Q: What does GGA-PBE give for a two-dimensional (2D) nanosheet of ordered PtSe0.25S1.75 (biaxial in-plane strain ε = +1%) (remark: doubtful)?
A: The conduction band minimum below the vacuum level is 4.8 eV.

Task: estimate the GGA-PBEsol result for a two-dimensional (2D) nanosheet of ordered In0.5Ga0.5S (-0.5% uniaxial strain along the shortest lattice vector).
Answer: conduction band minimum below the vacuum level 4.4 eV

Task: estimate the PW91 result for a two-dimensional (2D) nanosheet of HfSSe.
Answer: conduction band minimum below the vacuum level 5.0 eV

Q: What does HSE give for a two-dimensional (2D) nanosheet of lithium tetrabromoaluminate?
A: The conduction band minimum below the vacuum level is 3.3 eV.

Task: estimate the PBEsol+SOC result for a two-dimensional (2D) nanosheet of ordered W0.5Mo0.5S2 (biaxial in-plane strain ε = +0.75%).
Answer: conduction band minimum below the vacuum level 4.1 eV

Q: What does PBE+D3 give for a two-dimensional (2D) nanosheet of ordered Cd0.5Hg0.5Br2?
A: The conduction band minimum below the vacuum level is 4.9 eV.

Task: estimate the DFT-LDA result for a two-dimensional (2D) nanosheet of ordered W0.5Mo0.5Se2.
Answer: conduction band minimum below the vacuum level 3.9 eV

Task: estimate the SCAN result for a two-dimensional (2D) nanosheet of cadmium iodide (biaxial in-plane strain ε = +2.25%).
Answer: conduction band minimum below the vacuum level 3.9 eV

Q: What does DFT-LDA give for a two-dimensional (2D) nanosheet of scandium chloride?
A: The conduction band minimum below the vacuum level is 4.6 eV.

Task: estimate the rSCAN result for a two-dimensional (2D) nanosheet of calcium iodide (lattice fixed to that of PbI2).
Answer: conduction band minimum below the vacuum level 2.7 eV

Task: estimate the GGA-PBEsol result for a sheet of Bi3SbSe2Te4 (-0.75% biaxial strain in its plane) (remark: doubtful).
Answer: conduction band minimum below the vacuum level 4.7 eV

Task: estimate the HSE06@PBE result for a two-dimensional (2D) nanosheet of ordered GeS0.5Se0.5.
Answer: conduction band minimum below the vacuum level 3.1 eV